With GGA-PBEsol, we obtain for Cd2SSe in P3m1 an a of 4.216 Å, a unit-cell edge length c of 6.883 Å, a crystal density of 5.265 g cm⁻³, a ⟨d$_{NN}$⟩ of 2.555 Å, a minimum first-shell distance around S of 2.527 Å and a distance from S to its farthest first-shell neighbor of 2.551 Å.
Calculations on InAuSe$_{2}$ in P3m1 with GGA-PBE (remark: doubtful) yield a mean Fermi speed of 3.420 10⁵ m/s.
Calculations on a 2D slab of TiMoZr$_{2}$Se$_{8}$ with HSE06 hybrid DFT yield a max. atomic spin moment m$_{s}$ of 0.445 μ_B.
With DFT-LDA, we obtain for Cd5S2SeTe2 in R3m a formation enthalpy of -0.44 eV/atom.
Calculations on CdZnIn4O8 in F-43m with SevenNet-l3i5 (machine-learned potential) yield a bulk elastic modulus of 137 GPa.
Calculations on Ag1 As2 Cu1 Mn2 in P-4m2, #115 (in the AgCuMn2P2 lattice) with DFT-LDA yield a net magnetization of 0.00 μB/atom.
Calculations on Y2InGaO6 in P-3m1 with MACE-MPA-0 (machine-learned potential) yield an elastic stiffness c11 of 191.2 GPa, an elastic stiffness c12 of 225.6 GPa, an elastic stiffness c13 of 72.32 GPa, an elastic stiffness c33 of 214.6 GPa and an elastic stiffness c44 of 42.71 GPa.
With GFN1-xTB (tight binding), we obtain for VMo$_{3}$S$_{8}$ in Pmm2 (remark: doubtful: it relaxed to a cell whose proportions differ from the given one's by over 8%) a bulk elastic modulus of 48 GPa.